- hydroxylated (101) face of α-cristobalite SiO2 with 4.9 OH nm⁻² present as single silanols, band of the O-H stretch of hydrogen-bonded OH bonded to Hf and Si (one mode per cell) at the reacting site before the step O-HfCl3* + MeNH2 → O-HfCl2(NHMe)* + HCl (earlier: HfCl4 binds at O-H and loses Cl as HCl), cell covering 1.6 square nanometres: r²SCAN+rVV10 (remark: such values missed their lab check in r2SCAN+rVV10; rough for a hydrogen-bonded group) ν_anh (Morse estimate) 3326 cm⁻¹